Calculated properties

trigonal CdHgTe2 (space group P3m1, #156), (11-20) surface plane, 11.5 Å thin film by r2SCAN → mean distance to the closest neighbouring atom 2.799 angstrom, slab thickness d between the centres of the outermost atoms 9.670 angstrom, min. internuclear distance 2.758 angstrom
rhombohedral AgAl6 (space group R-3, #148), (11-20) surface plane, 3.8 Å thin film by revPBE → average DOS within approximately ±0.2 eV of the Fermi level 0.368 states/eV per atom
rhombohedral V3Bi2 (space group R-3m, #166) by optB86b-vdW → average DOS within approximately ±0.4 eV of the Fermi level 0.939 states/eV per atom
bct carbon (space group I4/mmm, #139), neutral carbon self-interstitial (C_i), 32-atom supercell, elemental reference states by LDA → defect formation enthalpy ΔH_f 9.77 eV
orthorhombic CdSbS2Cl (space group Pnma, #62), (0 0 1) surface plane, 12.8 Å thin film by HSE06 → electron affinity 4.34 eV
D022 tantalum trialuminide, (1 0 0) surface plane, 5.8 Å thin film by RPBE (remark: doubtful: it includes the strain energy of another functional's geometry) → E_surf 1.92 J/m^2
TaSiAs (space group P4/nmm), Ge substituting for Si, under +1% of biaxial strain in the (001) plane, 1 in 8 by PBEsol → unit-cell edge length a 3.516 angstrom, c lattice constant 7.819 angstrom, doped-site bond distance d_avg, averaged over the 8 nearest neighbours 2.595 angstrom, volume change per atom 0.190 %
orthorhombic CoNi2Ge6 (space group Immm, #71) by WC → average DOS within approximately ±0.4 eV of the Fermi level 0.394 states/eV per atom
hcp Co (space group P63/mmc), (0001) surface, 5.9 Å film by PBEsol → average DOS within approximately ±0.2 eV of the Fermi level 1.172 states/eV per atom, spin polarization around the Fermi energy -74.34 %, maximum local spin moment 1.737 μB
cubic aluminum nitride (space group F-43m, #216), (1 1 0) surface plane, 15.5 Å thin film by r2SCAN → ionization potential 5.84 eV [experimental value: AlN (P63mc): ionisation energy 9.5 eV (air-exposed epitaxial film, unchanged after sputter and anneal, synchrotron ARUPS)]
rhombohedral MgCd3S4 (space group R3m, #160), copper substituting for magnesium (Cu_Mg), substitution level 1/4 by PBE → maximum local spin moment 0.323 μB
rock-salt magnesium sulfide (space group Fm-3m, #225), (1 1 0) surface plane, 9.2 Å thin film by PBEsol → mean distance to the closest neighbouring atom 2.509 angstrom, slab thickness d between the centres of the outermost atoms 7.416 angstrom, min. internuclear distance 2.447 angstrom